Computed values

[PBE0-D3(BJ)] gaseous GaF3(SMe2): shortest Ga-F distance, centre to ligand = 1.746 Å, maximum centre–ligand Ga–F bond distance = 1.760 Å, d(Ga-S), centre to ligand = 2.390 Å, q_IAO of the central Ga = 1.35 e, Bader charge of the central Ga atom = 1.99 e